DFT results

| Crystal | Space group | Case | Functional | Remark | Result |
|---|---|---|---|---|---|
| CsClF6 | R-3 | biaxially strained by +1.6% in the (0001) plane, cell otherwise fixed | GGA-PBEsol | - | εs 9.8 |
| CdGa2O4 | Imma | - | GGA-PBEsol | - | hole effective mass mh* harmonically averaged over directions 1.201 m_0; polycrystalline shear modulus in the Voigt-Reuss-Hill approximation 65.65 GPa; Young's modulus (Voigt–Reuss–Hill average) 175.1 GPa; ω_max(Γ) of the simulation cell 663.8 cm⁻¹; Voigt-Reuss-Hill Poisson ratio ν_VRH 0.333; polycrystalline P-wave velocity 6.313 km s⁻¹ |
| Hg2ZnSeTe2 | Imm2 | at 1.5 gigapascals | Stillinger-Weber (force field) | - | V/N 29.0 Å3/atom |
| Ag2TlBSe4 | I-4 | - | PET-OMAD-S (machine-learned potential) | without LO-TO splitting | top zone-centre optical mode 524 cm⁻¹ |
| Mg2PdH4 | I4/mmm | - | HSE | - | mean density of states in a window of roughly ±0.2 eV centred on EF 0.083 states/eV per atom; polycrystalline shear modulus in the Voigt-Reuss-Hill approximation 36.03 GPa; Young's modulus (Voigt–Reuss–Hill average) 92.66 GPa; elastic modulus C11 111.4 GPa; elastic modulus C12 76.82 GPa; elastic modulus C13 23.75 GPa |
| CuAgZnSiSTe3 | P1 | +0.8% biaxial strain in the (001) plane | HSE | - | V/N 26.2 Å3/atom |
| NaScS2 | P-3m1 | - | GGA-PBEsol | - | wavenumber of the lowest-lying optical phonon at the Brillouin zone centre (negative if imaginary) 118.2 cm⁻¹; average high-frequency dielectric constant 6.283; average lattice thermal conductivity at 300 K 6.144 W m-1 K-1; lattice contribution to the thermal conductivity normal to the c axis at 300 K 7.807 W m-1 K-1; c-axis κ_lat at 300 K 2.820 W m-1 K-1; isotropic average of the lattice thermal conductivity tensor at 300 K in the absence of isotopic disorder 6.166 W m-1 K-1 |
| Ca2ZnSSe2 | Cmc21 | - | GGA-PBEsol | - | hole effective mass mh* harmonically averaged over directions 0.441 m_0; polycrystalline shear modulus in the Voigt-Reuss-Hill approximation 14.18 GPa; Young's modulus (Voigt–Reuss–Hill average) 38.52 GPa; Voigt-Reuss-Hill Poisson ratio ν_VRH 0.358; polycrystalline P-wave velocity 4.314 km s⁻¹ |